formula, symmetry, system, theory, work function [eV]
YCr2Al20, Fd-3m, "(100) surface, ending in Y (out of YAl4) over 4 Al", r2SCAN meta-GGA, 3.73